Simulation summary

compound  symmetry  system  theory  remark  energy of substitution [eV]
trigonal Cu2Al3  P-3m1  point defect Zn(Al) (6-fold site), 1 in 18  r²SCAN  -  -0.1
monoclinic Bi3InS6  Cm  point defect I(S) (site 3 of 6), 1 in 18  PET-MAD-S 1.6+D3(BJ) (machine-learned potential)  -  0.1
Li7TaO6  R3  Cu substituting for Li (site 1 of 3), 1 in 28  r²SCAN  -  3.7
triclinic In2Ga5P6As  P1  point defect Sn(In) (next to 2 As and 2 P), 1 in 4  r²SCAN  doubtful  1.5
tetragonal ordered Sr0.5Ca0.5Bi3  P4/mmm  point defect Ba(Sr), 1 in 4  r2SCAN+rVV10  -  -0.3
cubic Cr23C6  Fm-3m  point defect Re(Cr) (12-fold site), 1 in 23  PET-OMat-S (machine-learned potential)  -  0.6
monoclinic Au3Ag7In2  P2/m  point defect Zn(In), 1 in 4  HSE06  -  0.2
monoclinic Ca2Sn3O8  C2/m  point defect Ga(Sn) (site 1 of 2), 1 in 6  BEEF-vdW  doubtful: it includes the strain energy of another functional's geometry  1.6
rhombohedral ordered In0.5Al0.5P0.75Sb0.25  R3m  point defect As(Sb), 1 in 4  PET-MAD-S 1.6 (machine-learned potential)  -  -0.7
hexagonal Ti3Ni2Au3  P-62m  point defect Hg(Au), 1 in 9  r2SCAN+rVV10  -  0.7
TaMoS3Se  Cm  Cl substituting for S (site 1 of 3), 1 in 18  PET-MAD-S 1.6 (machine-learned potential)  doubtful: it includes the strain energy of another functional's geometry  -0.4
trigonal ordered Cs0.5Rb0.5CdP  P-3m1  point defect C(P), 1 in 8  r2SCAN+rVV10  -  4.7